Simulation summary

r2SCAN run on HfCuZn (10-10) surface [No. 189], film thickness 5.8 Å finished: surface energy = 2.3 J/m2
PBEsol run on Cs3K2AuAs2 (11-20) surface [No. 166], film thickness 11.9 Å finished: surface energy = 0.3 J/m2
r2SCAN run on MnPtGe [P-6m2], (11-20) surface, 4.2 Å film finished: surface energy = 1.2 J/m2
SevenNet-l3i5 (machine-learned potential) run on thortveitite-type Sc2Ge2O7 (110) surface, film thickness 5.1 Å finished: surface energy = 0.9 J/m2
PET-OMat-S (machine-learned potential) run on Nb5Cu (110) surface [No. 123], film thickness 7.0 Å finished: surface energy = 2.1 J/m2
PBEsol run on Zr3Fe (100) surface [No. 63], film thickness 6.5 Å finished: surface energy = 2.0 J/m2
PBEsol run on LaRu2SiAs (100) surface [No. 107], film thickness 8.4 Å finished: surface energy = 1.9 J/m2
vdW-DF2 run on CaV3O8 (110) surface [No. 12], film thickness 14.0 Å (remark: doubtful: it includes the strain energy of another functional's geometry) finished: surface energy = 1.1 J/m2
PBEsol run on Fe3Co2Pt4 (001) surface [No. 12], film thickness 15.0 Å finished: surface energy = 2.4 J/m2
HSE06 run on MgPb2Sn2S5 (11-20) surface [No. 160], film thickness 4.0 Å finished: surface energy = 0.1 J/m2
PET-OMat-S (machine-learned potential) run on Y4PdNi (001) surface [No. 15], film thickness 10.2 Å finished: surface energy = 0.9 J/m2
PET-OMat-S (machine-learned potential) run on Hf2TaNi (110) surface [No. 123], film thickness 11.0 Å finished: surface energy = 1.7 J/m2
PBEsol run on In2AlAs2Sb (100) surface [No. 119], film thickness 8.6 Å finished: surface energy = 0.5 J/m2
PBEsol run on Fe4Pd4Ni (001) surface [No. 139], film thickness 5.4 Å finished: surface energy = 2.2 J/m2
PBEsol run on WMo4Si3 (101) surface [No. 140], film thickness 8.7 Å finished: surface energy = 2.6 J/m2
SCAN+rVV10 run on BaAuBiSe3 (010) surface [No. 11], film thickness 6.4 Å (remark: doubtful: it includes the strain energy of another functional's geometry) finished: surface energy = 0.5 J/m2
r2SCAN+rVV10 run on Pb3SnO6 [R-3], (11-20) surface, 11.9 Å film (remark: doubtful: it includes the strain energy of another functional's geometry) finished: surface energy = 1.1 J/m2
SevenNet-l3i5 (machine-learned potential) run on beta-TaNO (100) surface [No. 14], film thickness 9.8 Å finished: surface energy = 1.2 J/m2
PBEsol run on SnO2 [Pnma], (001) surface, 16.9 Å film finished: surface energy = 0.8 J/m2
SOGGA run on Pd3InSn2 (100) surface [No. 63], film thickness 12.2 Å (remark: doubtful: it includes the strain energy of another functional's geometry) finished: surface energy = 1.3 J/m2
SevenNet-0 (machine-learned potential) run on BaLaFeO4 (100) surface [No. 107], film thickness 9.4 Å finished: surface energy = 0.8 J/m2
N12 run on CrIrCo2 (001) surface [No. 63], film thickness 8.0 Å (remark: doubtful: it includes the strain energy of another functional's geometry) finished: surface energy = 2.8 J/m2
PET-OMat-S (machine-learned potential) run on MgCrF6 (11-20) surface [No. 149], film thickness 9.6 Å finished: surface energy = 0.8 J/m2
PBEsol run on Sc5ZrRu6 (001) surface [No. 71], film thickness 13.5 Å finished: surface energy = 2.0 J/m2